First-principles data

HgO$_2$Zn [C2/c], -3% (001) biaxial strain / PBEsol / energy difference ΔE with respect to the unstrained lattice 8.409 meV atom⁻¹ / mean in-plane stress (negative in compression) -3.373 GPa